With rev-vdW-DF2, we obtain for Ti replacing Zr in tetragonal Mo2Zr [I41/amd, no. 141] ((001)-oriented, in-plane biaxial strain of -0.8%, 1 of 8 sites doped) (remark: doubtful: it includes the strain energy of another functional's geometry) an energy of substitution of 0.51 eV.
Calculations on the (11-20) surface plane of WC-type NNb [P-6m2, no. 187] (7.3 Å thick film) with PBE+SOC yield a mean density of states in a window of roughly ±0.2 eV centred on E_F of 0.556 states/eV per atom.